DFT results

We ran HSE06 on amorphous Ge0.39S0.366Se0.244 (remark: a learned potential made the glass) and found that its computed band gap Eg excluding band-tail states is 2.463 eV.

We ran r2SCAN+rVV10 on amorphous Ga0.23La0.22Te0.55O1.78 (remark: a learned potential made the glass) and found that its harmonic cV at 500 K is 0.431 J/g·K and its harmonic cV at 600 K is 0.444 J/g·K.

When amorphous Nb11Te89 oxide is calculated with r2SCAN+rVV10 (remark: a learned potential made the glass), the mean Born effective charge (BEC) on niobium atoms is 6.55 e, the mean Born effective charge (BEC) on oxygen atoms is -2.29 e and the mean Born effective charge (BEC) on tellurium atoms is 4.47 e.

When amorphous Ti0.55N0.25Si0.2 is calculated with r2SCAN (remark: a learned potential made the glass), the DC electrical resistivity at 300 K in the Kubo–Greenwood formalism is 227 μΩ cm.

We ran r2SCAN on amorphous Ni0.82La0.12P0.06 (remark: a learned potential made the glass) and found that its harmonic cV at 500 K is 0.364 J/g·K and its harmonic cV at 600 K is 0.367 J/g·K.

When amorphous Sb0.4Te0.32Ge0.28 is calculated with r2SCAN with HSE06's shift (remark: a learned potential made the glass), the refractive index n at λ = 1550 nm is 5.635.

We ran r2SCAN+rVV10 on amorphous SnInGaOx (Sn:In:Ga = 42:31:27) (remark: a learned potential made the glass; this method failed its lab check; its conductivities tend to be low) and found that its κ at 300 K in the Allen-Feldman model is 0.815 W/m-K and its Dth at 300 K is 0.326 mm²/s.

When P_N in amorphous SiN (atomic ratio Si:N = 42.9:57.1) (mean over sites) is calculated with HSE06 (remark: this method failed its lab check in oxides; a learned potential made the glass), the E(+1/0) - E_VBM is 1.09 eV and the E_CBM - E(+1/0) is 3.12 eV.

We ran r2SCAN+rVV10 on amorphous Se0.51Si0.49 (remark: a learned potential made the glass; its conductivities tend to be high) and found that its Cahill-Pohl lower limit to the thermal conductivity at 300 K is 0.42 W/m-K, its glass-limit thermal conductivity from Cahill's formula for T ≫ ΘD is 0.44 W/m-K, its longitudinal sound speed cL is 3.32 km s⁻¹ and its shear wave velocity is 1.94 km s⁻¹.

When amorphous Si64N36 at 2.281 g/cm³ is calculated with r2SCAN+rVV10 (remark: a learned potential made the glass), the harmonic cV at 500 K is 0.912 J/g·K and the harmonic cV at 600 K is 0.957 J/g·K.

We ran r2SCAN on amorphous Zr0.51P0.2Ta0.19Cu0.1 (remark: a learned potential made the glass) and found that its dens. is 8.18 g/cm³.

When amorphous hafnium lutetium silicon oxynitride (Hf0.85Lu0.09Si0.06O0.782N0.782) is calculated with r2SCAN+rVV10 (remark: a learned potential made the glass), the mean Born effective charge (BEC) on hafnium atoms is 4.80 e, the mean Born effective charge (BEC) on lutetium atoms is 3.69 e, the mean Born effective charge (BEC) on nitrogen atoms is -3.26 e, the mean Born effective charge (BEC) on oxygen atoms is -2.65 e and the mean Born effective charge (BEC) on silicon atoms is 3.45 e.

When amorphous Zn52In29Si19 oxide is calculated with r2SCAN+rVV10 (remark: a learned potential made the glass), the harmonic cV at 500 K is 0.549 J/g·K and the harmonic cV at 600 K is 0.568 J/g·K.

We ran r2SCAN+rVV10 on amorphous Bi0.49Ti0.31Nb0.2O1.86 (remark: a learned potential made the glass; this method failed its lab check; its conductivities tend to be low) and found that its Allen–Feldman thermal conductivity κAF at T = 600 K is 0.793 W/m-K.

When amorphous Al0.62La0.31Sc0.07Ox is calculated with r2SCAN+rVV10 (remark: a learned potential made the glass), the harmonic cV at 100 K is 0.195 J/g·K, the harmonic cV at 150 K is 0.303 J/g·K, the harmonic cV at 200 K is 0.391 J/g·K, the harmonic cV at 250 K is 0.459 J/g·K, the harmonic cV at 300 K is 0.512 J/g·K and the harmonic cV at 400 K is 0.582 J/g·K.

When amorphous Sb0.35Se0.27Te0.25Ge0.13 is calculated with r2SCAN+rVV10 (remark: a learned potential made the glass), the harmonic cV at 500 K is 0.234 J/g·K and the harmonic cV at 600 K is 0.235 J/g·K.

We ran r2SCAN+rVV10 on amorphous aluminum silicon strontium hafnium oxynitride (Al0.38Si0.28Sr0.2Hf0.14O1.131N0.319) (remark: a learned potential made the glass; this method failed its lab check; its conductivities tend to be low) and found that its Allen–Feldman thermal conductivity κAF at T = 100 K is 0.361 W/m-K, its Allen–Feldman thermal conductivity κAF at T = 150 K is 0.503 W/m-K, its Allen–Feldman thermal conductivity κAF at T = 200 K is 0.607 W/m-K, its Allen–Feldman thermal conductivity κAF at T = 250 K is 0.683 W/m-K, its Allen–Feldman thermal conductivity κAF at T = 400 K is 0.815 W/m-K and its Allen–Feldman thermal conductivity κAF at T = 500 K is 0.860 W/m-K.

When Eu_Al in amorphous O-Al (40 at.% Al, balance O) (mean over sites) is calculated with HSE06 (remark: this method failed its lab check; a learned potential made the glass), the E(0/-1) - E_VBM is 3.78 eV and the E_CBM - E(0/-1) is 1.68 eV.

When amorphous Se0.413Te0.287As0.25Sb0.05 is calculated with a learned potential, the ρ_mass is 4.864 g/cm³, the atomic density (N) is 31.145 atoms/nm³ and the average coordination is 2.364.

When amorphous Zr0.72Ti0.18N0.1 is calculated with r2SCAN (remark: a learned potential made the glass; some cells are partly ordered; this method failed its lab check), the thermal conductivity (electron + phonon) at 600 K is 9.07 W/m-K.

We ran r2SCAN+rVV10 on amorphous Ge0.28Se0.27Te0.26Sb0.19 (remark: a learned potential made the glass; its conductivities tend to be high) and found that its Cahill-Pohl lower limit to the thermal conductivity at 300 K is 0.28 W/m-K, its glass-limit thermal conductivity from Cahill's formula for T ≫ ΘD is 0.29 W/m-K, its longitudinal sound speed cL is 2.41 km s⁻¹ and its shear wave velocity is 1.31 km s⁻¹.

We ran r2SCAN+rVV10 on amorphous In95Si5 oxide (remark: a learned potential made the glass; this method failed its lab check; its conductivities tend to be low) and found that its Allen–Feldman thermal conductivity κAF at T = 100 K is 0.431 W/m-K, its Allen–Feldman thermal conductivity κAF at T = 150 K is 0.562 W/m-K, its Allen–Feldman thermal conductivity κAF at T = 200 K is 0.652 W/m-K, its Allen–Feldman thermal conductivity κAF at T = 250 K is 0.713 W/m-K, its Allen–Feldman thermal conductivity κAF at T = 400 K is 0.804 W/m-K and its Allen–Feldman thermal conductivity κAF at T = 500 K is 0.831 W/m-K.

We ran r2SCAN+rVV10 on amorphous InZnSnOx (In:Zn:Sn = 49:26:25) (remark: a learned potential made the glass) and found that its dens. is 6.54 g/cm³.

When Mo_Si in amorphous Si-N-O (40 at.% N and 20 at.% O, balance Si) (mean over sites) is calculated with HSE06 (remark: this method failed its lab check in oxides; a learned potential made the glass), the E(+2/+1) - E_VBM is 0.36 eV, the E_CBM - E(+2/+1) is 4.33 eV, the E(+1/0) - E_VBM is 1.57 eV, the E_CBM - E(+1/0) is 3.11 eV, the E(0/-1) - E_VBM is 3.23 eV and the E_CBM - E(0/-1) is 1.45 eV.